r2SCAN+rVV10 gives a film of Os(0001) on WC-terminated ζ-Fe2N-type W2C(110) a work of separation W_sep of 5.00 J m-2, an adhesion work (no more than twice the surface energy of the metal) of 5.00 J m-2, a Young–Dupré contact angle of 68 deg and a vertical distance across the interface of 1.31 Å.
r2SCAN+rVV10 gives a film of LiGa(111) on Co2MnSi(111) a work of separation W_sep of 3.11 J m-2, a shortest nearest-neighbour distance across the interface of 2.32 Å and a work function of LiGa minus that of Co2MnSi of -0.71 eV.